{"compound": "VCo2Ga3", "space_group": "P4/mmm", "system": "Hg substituting for Ga (13-fold site), 1 in 12", "method": "SOGGA", "mean density of states in a window of roughly ±0.4 eV centred on EF [states/eV per atom]": 0.691}
{"compound": "Nb3 S4", "space_group": "No. 176", "system": "Nb-site Ru, site fraction 1/12", "method": "GFN1-xTB (tight binding)", "mean density of states in a window of roughly ±0.4 eV centred on EF [states/eV per atom]": 0.820}
{"compound": "ZrTiN", "space_group": "C2/m", "system": "neutral N vacancy, 36-atom cell", "method": "r²SCAN+SOC", "mean density of states in a window of roughly ±0.4 eV centred on EF [states/eV per atom]": 0.694}
{"compound": "Ag1 Ge1 Mg2 Te4", "space_group": "No. 121", "system": "neutral Mg self-interstitial, cell size N_atoms = 32", "method": "r²SCAN+D3(BJ)", "mean density of states in a window of roughly ±0.4 eV centred on EF [states/eV per atom]": 0.158}
{"compound": "C3 Mo1 Si2", "space_group": "No. 186", "system": "neutral C vacancy defect (next to 3 Mo and 1 Si), cell size N_atoms = 48", "method": "AM05", "mean density of states in a window of roughly ±0.4 eV centred on EF [states/eV per atom]": 0.340}
{"compound": "Ag1 Ba2 Ga4 Ge3", "space_group": "No. 115", "method": "optB88-vdW", "mean density of states in a window of roughly ±0.4 eV centred on EF [states/eV per atom]": 0.357}
{"compound": "pašavaite (Pd3Pb2Te2)", "system": "Pd-site Mo (9-fold site), site fraction 1/12", "method": "PBEsol", "mean density of states in a window of roughly ±0.4 eV centred on EF [states/eV per atom]": 0.458}
{"compound": "Ag5Al2", "space_group": "P-1", "system": "In substituting for Al, 1 in 8", "method": "HSE06", "mean density of states in a window of roughly ±0.4 eV centred on EF [states/eV per atom]": 0.241}
{"compound": "AuAg5Zn6", "space_group": "Cmmm", "system": "Ga substituting for Zn (next to 6 Ag and 2 Au), 1 in 18", "method": "r2SCAN", "mean density of states in a window of roughly ±0.4 eV centred on EF [states/eV per atom]": 0.229}
{"compound": "La4 Sn3", "space_group": "No. 220", "system": "Sn-site Al, site fraction 1/12", "method": "r²SCAN+SOC", "mean density of states in a window of roughly ±0.4 eV centred on EF [states/eV per atom]": 0.564}
{"compound": "Al5 Cu1 La1 Mo1", "space_group": "No. 5", "method": "WC", "mean density of states in a window of roughly ±0.4 eV centred on EF [states/eV per atom]": 0.512}
{"compound": "Pt1 Zn7", "space_group": "No. 225", "system": "Pt-site Pd, doped with 25% palladium", "method": "PBEsol", "mean density of states in a window of roughly ±0.4 eV centred on EF [states/eV per atom]": 0.246}
{"compound": "Co4 Pd3", "space_group": "No. 156", "method": "LDA", "mean density of states in a window of roughly ±0.4 eV centred on EF [states/eV per atom]": 1.159, "spin polarization near the Fermi level [%]": -61.23, "largest on-site spin moment [μB]": 1.901}
{"compound": "Mo2Sn2Se7S", "space_group": "Pm", "method": "rev-vdW-DF2", "mean density of states in a window of roughly ±0.4 eV centred on EF [states/eV per atom]": 0.457, "MoSnS4–MoSnSe4 mixing energy (Pmmn endmembers as reference) [meV atom⁻¹]": -0.967}
{"compound": "Sc5 Te3", "space_group": "No. 162", "system": "Sc-site In (5-fold site), site fraction 1/30", "method": "HSE06", "mean density of states in a window of roughly ±0.4 eV centred on EF [states/eV per atom]": 0.588}
{"compound": "Ca2 Ga4 Sn1 Zn3", "space_group": "No. 115", "system": "neutral Ga vacancy defect (site 2 of 3), cell size N_atoms = 30", "method": "PBEsol", "mean density of states in a window of roughly ±0.4 eV centred on EF [states/eV per atom]": 0.300}